Computed values

Within r2SCAN+rVV10, PtSiS [Pbca] is found to have a lattice thermal conductivity along a at 300 K by the Boltzmann equation in r2SCAN of 35.63 W/(m K), a lattice thermal conductivity along b at 300 K by the Boltzmann equation in r2SCAN of 39.71 W/(m K), a lattice thermal conductivity along c at 300 K by the Boltzmann equation in r2SCAN of 20.63 W/(m K), a free path beyond which half of the heat is carried at 300 K by the Boltzmann equation in r2SCAN of 209.8 nm, a mean lattice thermal conductivity with one isotope of each element at 300 K by the Boltzmann equation in r2SCAN of 32.73 W/(m K) and a share of the heat-carrying phonons' scattering that is by four-phonon collisions at 300 K by the Boltzmann equation in r2SCAN of 3.2 %.
tetragonal CaCu$_2$GeTe$_4$ [I$\bar{4}$2m, No. 121] was studied in HSE06 hybrid DFT, where its calculated least direct gap equals 1.60 eV, its density equals 5.09 g/cm³ and its energy above competing phases equals 82 meV/atom.
orthorhombic VCoGa$_2$ [Pnma, No. 62] was studied in r2SCAN meta-GGA, where its density equals 7.43 g/cm³, its energy above competing phases equals 197 meV/atom, its cohesive energy equals 3.88 eV/atom and its states at Fermi level equals 0.12 per eV per atom.
Within r2SCAN meta-GGA, rhombohedral Ho$_6$IrO$_{12}$ [R$\bar{3}$, No. 148] is found to have a free path beyond which half of the heat is carried at 300 K by the Boltzmann equation in r2SCAN of 48.9 nm and a share of the heat-carrying phonons' scattering that is by four-phonon collisions at 300 K by the Boltzmann equation in r2SCAN of 7.8 %.
Experimentally, ScNi2B2C (I4/mmm) has a superconducting temperature of 15 K (approximate; metastable phase quenched from high temperature). Within isotropic Eliashberg theory in r2SCAN, tetragonal ScNi$_2$B$_2$C [I4/mmm, No. 139] (spin-orbit: if heavy) is found to have a superconducting temperature by isotropic Eliashberg theory of 22.8 K.
Within r2SCAN meta-GGA, the (110) surface of Ba3MoN4 [P-421c] (remark: perhaps lowered by a distortion) is found to have a surface energy of 0.56 J/m².
Ge5Te4Se [R3m] (temperature: 600, bands: hse06, carriers: electrons, doping: 19) was studied in phonons at Γ and the response to a field (r2SCAN+rVV10), where its static permittivity, as AMSET was given it equals 90.1 and its polar phonon's effective energy equals 20 meV.
trigonal NaBaAsS$_3$ [P$\bar{3}$, No. 147] was studied in r2SCAN+D3, where its bulk modulus equals 32 GPa.
tetragonal Na$_4$Ni$_2$Si$_{23}$ [P4$_2$/mmc, No. 131] was studied in HSE06 hybrid DFT, where its density equals 2.65 g/cm³ and its energy above competing phases equals 67 meV/atom.
LiAlW2Si3N8 [Pmma] was studied in r2SCAN meta-GGA, where its energy of formation equals -1.15 eV per atom.
tetragonal ZnGaAlS$_4$ [I$\bar{4}$, No. 82] was studied in r2SCAN meta-GGA, where its density equals 3.29 g/cm³, its energy above competing phases equals 3 meV/atom and its cohesive energy equals 3.86 eV/atom.
Within HSE06 hybrid DFT, trigonal Ge$_3$TeSe$_2$ [P3m1, No. 156] is found to have a calculated least direct gap of 0.82 eV.
Within HSE06 hybrid DFT, monoclinic Ga$_2$OF$_4$ [P2$_1$/c, No. 14] is found to have a calculated least direct gap of 5.04 eV.
sulvanite-type Cu$_3$VTe$_4$ [P$\bar{4}$3m, No. 215] (temperature: 300, mass of: V, mass: 181.0) was studied in Boltzmann equation in r2SCAN+rVV10, with V's mass set to 181, where its mean lattice thermal conductivity at 300 K by the Boltzmann equation in r2SCAN, with one element's mass changed equals 5.78 W/(m K), its lattice thermal conductivity in its best direction at 300 K by the Boltzmann equation in r2SCAN, with one element's mass changed equals 5.78 W/(m K), its lattice thermal conductivity in its worst direction at 300 K by the Boltzmann equation in r2SCAN, with one element's mass changed equals 5.78 W/(m K), its ratio of the best direction's lattice thermal conductivity to the worst's at 300 K by the Boltzmann equation in r2SCAN, with one element's mass changed equals 1.00, its mean lattice thermal conductivity with one isotope of each element at 300 K by the Boltzmann equation in r2SCAN, with one element's mass changed equals 5.85 W/(m K) and its mean width of the phonons, as a share of their frequency, at 300 K by the Boltzmann equation in r2SCAN, with one element's mass changed equals 1.00 %.
Within r2SCAN+U, CsCuO [P-3m1] is found to have a shear modulus of 10 GPa and a Young's modulus of 27 GPa.
Within linear response in r2SCAN, tetragonal La$_2$SnSe [P4/mmm, No. 123] is found to have an electron-phonon coupling λ in r2SCAN of 0.10.
monoclinic AgSi$_2$P$_3$ [Cc, No. 9] (temperature: 600, bands: hse06, carriers: electrons, doping: 19) was studied in strained cells' stresses (r2SCAN+rVV10), where its longitudinal modulus, as AMSET was given it equals 160 GPa.
Within Boltzmann equation in PET-MAD, on a structure that the potential relaxed and DFT didn't, InAlSb2 [R3m] (temperature: 300) is found to have a share of the lattice thermal conductivity that is tunnelling between modes at 300 K by the Boltzmann equation in a learned potential of 0.43 %, a share of the heat-carrying phonons' scattering that is by four-phonon collisions at 300 K by the Boltzmann equation in a learned potential of 20.0 %, a free path beyond which half of the heat is carried at 300 K by the Boltzmann equation in a learned potential of 186.5 nm, a lattice thermal conductivity along a at 300 K by the Boltzmann equation in a learned potential of 15.73 W/(m K), a lattice thermal conductivity along b at 300 K by the Boltzmann equation in a learned potential of 15.73 W/(m K) and a lattice thermal conductivity along c at 300 K by the Boltzmann equation in a learned potential of 12.59 W/(m K).
Within r2SCAN+U, orthorhombic VF$_2$ [Pmn2$_1$, No. 31] is found to have an energy of formation of -2.98 eV per atom.
Within ensemble Monte Carlo (on r2SCAN's valleys corrected by HSE06), AgMgBe2AlTe5 [P1] is found to have a fall of the electrons' velocity between the field of its maximum and twice that field of 14 %, a maximum drift velocity of electrons of 0.81 10⁷ cm/s, a field at which electrons reach 90% of their maximum velocity of 43 kV/cm, an electron mobility along the field by Monte Carlo of 290 cm²/(V s), a mean energy of electrons at 100 kV/cm of 0.147 eV and a mean velocity of electrons over their first 50 nm at 100 kV/cm of 0.85 10⁷ cm/s.
monoclinic Nd$_2$MgSnO$_6$ [P2$_1$/c, No. 14] was studied in r2SCAN meta-GGA, where its volume equals 12.7 Å³ per atom.
Within r2SCAN meta-GGA, trigonal ErSiS [P3m1, No. 156] is found to have a redness a* less yellowness b* of 18.
tetragonal Mn$_2$Al [I4/mmm, No. 139] was studied in r2SCAN meta-GGA, where its largest atomic moment equals 3.13 μB, its magnetisation equals 0.00 T, its size of the spin polarisation at Fermi level equals 0.00 % and its lead of parallel spins over the best other order equals -41 meV per magnetic atom.
Within r2SCAN meta-GGA, monoclinic Fe$_2$ZnAl$_3$ [C2, No. 5] is found to have a volume of 13.3 Å³ per atom.
Within HSE06 hybrid DFT, trigonal TlBaPbBiAsF$_5$ [P3m1, No. 156] is found to have a calculated least direct gap of 1.03 eV.
When SrCN2 (phase not stated) is measured, the formation enthalpy is -72.5 kcal/mol (298 K). SrCN2 [Pnnm] was studied in r2SCAN+rVV10, where its energy of formation equals -1.01 eV per atom.
the tetragonal LiMgGa(110) surface [P4/nmm, No. 129] was studied in r2SCAN meta-GGA, where its work function equals 2.94 eV.
Within DFT (PBEsol), the cubic LiPtAl$_2$(221) surface [Fm$\bar{3}$m, No. 225] is found to have a surface energy of 1.38 J/m².
Within r2SCAN+rVV10 with the gap of HSE06, with independent particles, cubic ordered Hg$_{0.25}$Cd$_{0.75}$Te [P$\bar{4}$3m, No. 215] is found to have a highest principal long-wave refractive index of 2.86 and an energy of the single oscillator that stands for its dispersion of 3.4 eV.
chalcopyrite BeSiN$_2$ [I$\bar{4}$2d, No. 122] (carriers: holes, per-atom: 0.1) was studied in r2SCAN meta-GGA, where its superconducting temperature with 0.1 holes per atom in r2SCAN equals 28.9 K, its superconducting temperature by anisotropic theory with 0.1 holes per atom in r2SCAN equals 30.9 K, its electron-phonon coupling λ with 0.1 holes per atom in r2SCAN equals 0.81 and its logarithmic mean energy of the phonons that couple with 0.1 holes per atom in r2SCAN equals 52.9 meV.
Within r2SCAN meta-GGA, the triclinic Mg$_2$TiO$_3$(2$\bar{3}$2) surface [P$\bar{1}$, No. 2] is found to have a surface energy of 1.24 J/m².
tetragonal Mg$_4$WO$_5$ [I4/m, No. 87] was studied in r2SCAN+U, where its net moment equals 0.00 μB per atom.